Calculated properties

| crystal | space group | system | method | isotropic ¹⁷O hyperfine coupling a [MHz] | axial ¹⁷O hyperfine coupling b (A∥ = a + 2b) [MHz] | quadrupole coupling eQVzz/h of ¹⁷O [MHz] | net spin on the atom (in its Voronoi cell) [electrons] |
|---|---|---|---|---|---|---|---|
| alpha-quartz silicon dioxide | P3221, no. 154 | oxygen self-interstitial (O_i), charge +1, spin 1/2, about C1 symmetry, nucleus: O with 2 Si at 1.58 to 1.64 Å, 3.34 Å from the atom with the most spin | DD-PBE0 on HSE06 geometries | -1.44 | -2.31 | -5.65 | 0.010 |